First-principles data

SrAsPN₄ [No. 9] was studied in PET-MAD-S 1.6 (machine-learned potential), where its bulk modulus equals 104 GPa.

SrAgCuGe₂ [No. 119] was studied in DFT-PBEsol, where its bulk modulus equals 77 GPa.

Cd₂Hg₄TeS₃Se₂ [No. 1] was studied in PET-OMAD-S (machine-learned potential), where its bulk modulus equals 52 GPa.

SnSSe [No. 24] was studied in DFT-r2SCAN, where its bulk modulus equals 14 GPa.

Within DFT-PBEsol, Ag₂CdSiSe₂Te₂ [No. 5] is found to have a bulk modulus of 49 GPa.

RhCoP [No. 216] was studied in MACE-MPA-0 (machine-learned potential), where its bulk modulus equals 226 GPa.

CaHfIrAl [No. 216] was studied in BEEF-vdW, where its bulk modulus equals 121 GPa.

Within SevenNet-l3i5 (machine-learned potential), Hf₂NbVN₂ [No. 6] is found to have a bulk modulus of 224 GPa.

LiMg₂NTe [No. 123] was studied in DFT-PBEsol, where its bulk modulus equals 72 GPa.

HfSe2Br2 [C2/m] was studied in rVV10, where its bulk modulus equals 27 GPa.

Within PET-OMat-S (machine-learned potential), PbGe₄SSe₄ [No. 160] is found to have a bulk modulus of 34 GPa.

Within SevenNet-0 (machine-learned potential), Zr₂Ti₃Al [No. 166] is found to have a bulk modulus of 98 GPa.

Within DFT-PBEsol, V₃W₂ [No. 166] is found to have a bulk modulus of 245 GPa.

AgAu [No. 51] was studied in DFT-PBEsol, where its bulk modulus equals 145 GPa.

Within DFT (LDA), ordered Sn₀.₅Si₀.₅S₂ [No. 82] is found to have a bulk modulus of 24 GPa.

Within PET-OMAD-S (machine-learned potential), Ga₂BP₃ [No. 119] is found to have a bulk modulus of 102 GPa.

Within DFT-HSE06, Sr2BaCd [P4mm] is found to have a bulk modulus of 15 GPa.

Within DFT-HSE06, Ga3NPSb [P3m1] is found to have a bulk modulus of 81 GPa.

La₂NiTe [No. 166] was studied in PET-OMat-S (machine-learned potential), where its bulk modulus equals 49 GPa.

Within PET-OMAD-S (machine-learned potential), Mg₃PCl₃ [No. 221] is found to have a bulk modulus of 52 GPa.

SrAuPdSi₂ [No. 119] was studied in PET-OMAD-S (machine-learned potential), where its bulk modulus equals 99 GPa.

Within DFT-PBEsol, Ga5P4Sb [R3m] is found to have a bulk modulus of 73 GPa.

Mg₄ZnCdSe₆ [No. 12] was studied in DFT-HSE06, where its bulk modulus equals 68 GPa.

Within DFT-PBEsol, CaZn₂SeO₆ [No. 146] is found to have a bulk modulus of 146 GPa.

manganese metasilicate (MnSiO₃) [No. 148] was studied in DFT-PBEsol, where its bulk modulus equals 196 GPa. Experiment gives MnSiO3 (clinopyroxene P21/c) a bulk modulus of 102 GPa.

Within DFT-PBEsol, Ag2H6As2IBr [Pm] is found to have a bulk modulus of 9 GPa.

Within DFT-PBEsol, Y₂Ir₂Ag [No. 71] is found to have a bulk modulus of 129 GPa.

Within PET-OMAD-S (machine-learned potential), ordered TiSi₀.₅Ge₀.₅ [No. 10] is found to have a bulk modulus of 126 GPa.

NaLiZnGeSe₄ [No. 7] was studied in DFT-r2SCAN, where its bulk modulus equals 34 GPa.

BaSeSO₆ [No. 146] was studied in SevenNet-0+D3(BJ) (machine-learned potential), where its bulk modulus equals 11 GPa.

Within PET-MAD-S 1.6 (machine-learned potential), Fr₂ZnTe₂ [No. 72] is found to have a bulk modulus of 12 GPa.

Within PBEsol+D3, Sr2SiO4 [I4/mmm] is found to have a bulk modulus of 152 GPa.